First-principles data

Calculations on ordered Sn0.5Ge0.5Se (R3m, #160) with hybrid DFT (HSE06) yield a theoretical minimum direct band gap of 1.40 eV, a theoretical energy gap including spin-orbit interaction of 0.12 eV and a theoretical minimum direct band gap with spin-orbit coupling of 1.22 eV.

Calculations on KSrMnCl6 (C2/c, #15) with r²SCAN+U+rVV10 shifted to the HSE06 gap yield a refractive index n at 38° from [100] (λ = 589 nm) of 1.65, an index of refraction at 589 nm for light polarized 41° from the c-axis of 1.86 and a refractive index nb at 589 nm of 1.89.

Calculations on MgVFe4 (F-43m) with DFT (r2SCAN) yield a σ_abs/V for a small spherical nanoparticle in water at λ = 400–700 nm of 13 μm²/μm³ and a σ_abs/V for a small spherical nanoparticle in water at λ = 700–1350 nm of 4.3 μm²/μm³.

Calculations on NaMn3V4O12 (C2/m, #12) with hybrid DFT (HSE06) yield a theoretical bandgap Eg for a single spin orientation of 4.31 eV.

With r²SCAN+U+rVV10, we obtain for K2SrMnBr6 (P21/c) an energy above the ground-state hull of 31 meV/atom and a density of 3.64 g cm⁻³.

Calculations on Sr2RhTaO6 (Fm-3m, #225) with DFT (r2SCAN) yield an average atomic basin volume of strontium from Bader analysis of 16.0 Å³, an average atomic basin volume of rhodium from Bader analysis of 11.1 Å³, an average atomic basin volume of tantalum from Bader analysis of 8.7 Å³ and an average atomic basin volume of oxygen from Bader analysis of 12.3 Å³.

With r²SCAN+U+rVV10, we obtain for In2CrTiF8 (P-1, #2) an electron effective mass m* of 3.90 m_e.

With r²SCAN+rVV10, we obtain for YPuBr6 (C2, #5) a magnitude of the Pu spin magnetic moment with spin-orbit coupling of 4.63 μB.

Calculations on L12 MnPd3 with DFT (r2SCAN) yield an elastic constant C11 of 203 GPa, an elastic constant C12 of 141 GPa and an elastic constant C44 of 84.1 GPa.

Calculations on Mg2P2Se6 (R-3, #148) with r²SCAN+rVV10 yield an elastic constant C11 of 96.0 GPa, an elastic constant C12 of 24.6 GPa, an elastic constant C13 of 7.1 GPa, an elastic constant C33 of 29.2 GPa, an elastic constant C44 of 8.5 GPa and an elastic constant C14 of -0.3 GPa.

With DFT (r2SCAN), we obtain for SrAl2(SeO3)4 (P-1, #2) an energy separation between the two highest valence bands of 0.02 eV.

Calculations on Cu2MgSi4O12 (P-1, #2) with DFT (r2SCAN) yield a band gap pressure coefficient of 3.7 meV/GPa, a theoretical ∂Eg/∂(ln V) of -0.29 eV, a theoretical volume deformation potential of the minimum direct band gap of 0.18 eV and a bulk modulus (K) of 79.6 GPa.